Calculated properties

Task: estimate the PBEsol result for cluster of 6 Re atoms on Ag(111) (unreacted adsorbed state) (remark: the same calculation in r2SCAN+rVV10 missed its lab check).
Answer: heaped or upright form energy, taken relative to the flat-lying form -1.52 eV

Q: What does PBEsol give for Zn_3/β-Si3N4(10-10) with surface NH2 and NH densities of 4.5 and 4.5 nm⁻², respectively (unreacted adsorbed state) (remark: the same calculation in r2SCAN+rVV10 missed its lab check; may include a change of the surface itself)?
A: The heaped or upright form energy, taken relative to the flat-lying form is 0.21 eV.

Task: estimate the HSE06+D3(BJ)//r²SCAN+rVV10 result for Mg_6 on unpassivated Si(100) p(2×2) (buckled-dimer reconstruction) (unreacted adsorbed state) (remark: the same calculation in r2SCAN+rVV10 missed its lab check; may include a change of the surface itself; an atom lies within the surface; the program warned about an electronic state).
Answer: heaped or upright form energy, taken relative to the flat-lying form 0.76 eV

Task: estimate the HSE06+D3(BJ)//r²SCAN+rVV10 result for a 2-atom Nb cluster on α-cristobalite SiO2(101) with 4.9 single silanols per nm² (unreacted with the surface) (remark: the same calculation in r2SCAN+rVV10 missed its lab check; rests on an intact structure that is metastable against reacting with the surface).
Answer: heaped or upright form energy, taken relative to the flat-lying form 0.15 eV

Task: estimate the RPBE result for a cluster of 6 Sn atoms on the bare RuO2(110) surface (unreacted adsorbed state) (remark: the same calculation in r2SCAN+rVV10 missed its lab check; a larger cell may hold a lower, longer shape; the slab's magnetism may be an artefact; the flat form isn't level).
Answer: heaped or upright form energy, taken relative to the flat-lying form 0.71 eV

Q: What does PBEsol give for a cluster of 5 Re atoms on the bare GaN(10-10) surface (unreacted adsorbed state) (remark: the same calculation in r2SCAN+rVV10 missed its lab check; a larger cell may hold a lower, longer shape; the program warned about an electronic state)?
A: The heaped or upright form energy, taken relative to the flat-lying form is 0.16 eV.

Q: What does PBEsol give for Mo_5/m-ZrO2(-111) (clean surface) (unreacted adsorbed state) (remark: the same calculation in r2SCAN+rVV10 missed its lab check)?
A: The heaped or upright form energy, taken relative to the flat-lying form is -0.97 eV.

Task: estimate the PBEsol result for a 1T-SnS2-monolayer-supported Bi5 cluster (unreacted adsorbed state) (remark: the same calculation in r2SCAN+rVV10 missed its lab check).
Answer: heaped or upright form energy, taken relative to the flat-lying form -1.52 eV

Q: What does r²SCAN+rVV10 give for a cluster of 4 Al atoms on the bare RuAl(110) surface (unreacted adsorbed state) (remark: this method missed its lab check; a larger cell may hold a lower, longer shape; the slab's magnetism may be an artefact)?
A: The heaped or upright form energy, taken relative to the flat-lying form is 1.34 eV.

Q: What does PBEsol give for a 3-atom Mo cluster on bare IrO2(110) (unreacted with the surface) (remark: the same calculation in r2SCAN+rVV10 missed its lab check; may include a change of the surface itself; rests on an intact structure that is metastable against reacting with the surface; the thin slab distorts)?
A: The heaped or upright form energy, taken relative to the flat-lying form is 3.25 eV.

Q: What does PBEsol give for rhenium cluster (n = 2) on a bare TaN(100) substrate in the distorted cubic phase (unreacted adsorbed state) (remark: the same calculation in r2SCAN+rVV10 missed its lab check; rests on an intact structure that is metastable against reacting with the surface; a soft, vacancy-free slab, unlike the real crystal)?
A: The heaped or upright form energy, taken relative to the flat-lying form is 3.39 eV.

Task: estimate the PBEsol result for a cluster of 3 Fe atoms on the bare AlN(10-10) surface (unreacted adsorbed state) (remark: the same calculation in r2SCAN+rVV10 missed its lab check; the heaped form may be barely stable, or a saddle).
Answer: heaped or upright form energy, taken relative to the flat-lying form 1.11 eV

Q: What does PBEsol give for a 4-atom In cluster on TiN(111) capped by 1 ML F occupying the N sites of the following layer (unreacted adsorbed state) (remark: the same calculation in r2SCAN+rVV10 missed its lab check; an idealized termination)?
A: The heaped or upright form energy, taken relative to the flat-lying form is 0.37 eV.

Task: estimate the r²SCAN+rVV10 result for a 1T-PtSe2-monolayer-supported Au4 cluster (unreacted adsorbed state) (remark: this method missed its lab check).
Answer: heaped or upright form energy, taken relative to the flat-lying form -0.43 eV

Q: What does r²SCAN+rVV10 give for a cluster of 3 gold atoms on adsorbate-free CoSi2(111) whose surface is a Si-Co-Si trilayer (unreacted adsorbed state) (remark: this method missed its lab check)?
A: The heaped or upright form energy, taken relative to the flat-lying form is 0.97 eV.

Q: What does RPBE give for cluster of 4 Fe atoms on Ti(0001) (unreacted adsorbed state) (remark: the same calculation in r2SCAN+rVV10 missed its lab check; the slab's magnetism may be an artefact; its magnetic state differs between methods)?
A: The heaped or upright form energy, taken relative to the flat-lying form is 1.56 eV.

Task: estimate the r²SCAN+rVV10 result for cluster of 6 Mn atoms on Ta(110) (unreacted adsorbed state) (remark: this method missed its lab check; its magnetic state differs between methods).
Answer: heaped or upright form energy, taken relative to the flat-lying form 1.32 eV

Q: What does rev-vdW-DF2 give for a 3-atom Bi cluster on bare wurtzite ZnO(10-10) (unreacted with the surface) (remark: the same calculation in r2SCAN+rVV10 missed its lab check)?
A: The heaped or upright form energy, taken relative to the flat-lying form is 0.94 eV.